First-principles data

Zn2PdNi (space group P4/mmm) | DFT-r2SCAN (remark: doubtful) | average DOS within approximately ±0.2 eV of the Fermi level 0.275 states/eV per atom | mean magnitude of the group velocity on the Fermi surface 7.094 10⁵ m/s
LaBrI$_{2}$ (space group No. 63), under biaxial strain of -3% in the (010) plane | HSE06+D3 (remark: without LO-TO splitting) | highest Γ-point phonon frequency 175 cm-1